rhombohedral mercury zirconium iodide HgZrI2 (R3m, No. 160); r2SCAN+rVV10 shifted to the HSE06 gap; calculated absorption onset relative to the band gap 0.77 eV; direct-transition absorption onset at α = 10 × 10⁴ cm⁻¹ 1.71 eV; linear absorption coefficient (direct transitions, 589 nm) 56 per μm; ideal solar cell efficiency η (thickness L = 0.5 μm, direct absorption) 12.6 %
orthorhombic Sc5Au2Ga2 intermetallic (Cmce, No. 64); r²SCAN; CIE 1976 lightness 76; colour parameter a* 3; b* 5; chroma C* 6
orthorhombic PtAsS (Pca21, No. 29); r²SCAN; arsenic electric field gradient (Vzz) 16.9 ×10²¹ V/m²; asymmetry parameter of the electric field gradient at As 0.19; magnitude of e²qQ/h at the As site 127 MHz; highest As NQR frequency 64.0 MHz; sulfur electric field gradient (Vzz) 6.13 ×10²¹ V/m²; asymmetry parameter of the electric field gradient at S 0.83
LaIr2Ga2 (P4/nmm); r²SCAN; DOS at the Fermi level 0.41 per eV per atom
rhombohedral LaCo3 intermetallic (R-3m, No. 166); r²SCAN; CIE 1976 lightness 80; colour parameter a* -2; b* -1; chroma C* 2
hexagonal Zr5CdPb3 intermetallic (P63/mcm, No. 193); r²SCAN; ρλ figure of merit along the worst transport axis 46.5 ×10⁻¹⁶ Ω m²
orthorhombic strontium palladium silicide Sr2Pd2Si (Fdd2, No. 43); r²SCAN; Re εr at 633 nm wavelength -4.3; absorptive part ε2 of the complex permittivity for 633 nm light 15
pyrite-type CoSe2; r²SCAN; C_abs/V of a small sphere in water (400–700 nm) 12 μm²/μm³; C_abs/V of a small sphere in water (700–1350 nm) 6.9 μm²/μm³